Computed values

At the PBE0-D3(BJ)//ωB97X-D3(BJ) level, V(N(CH₃)₂)4 + Si₂H₆ → VH(N(CH₃)₂)3 + CH₃N(CH₃)SiH₂SiH₃ (gas phase) (remark: not checked against measurements) shows an enthalpy of reaction at 298 K of 60.1 kJ mol⁻¹.
According to PW6B95-D3(BJ)//ωB97X-D3(BJ), the gas-phase ligand exchange Ta((CH3)3CN)(N(CH3)2)3 + SiH(CH3)3 → TaH((CH3)3CN)(N(CH3)2)2 + Si(CH3)3(N(CH3)2) (remark: not checked against measurements) has an enthalpy of reaction at 298 K of 39.8 kJ mol⁻¹.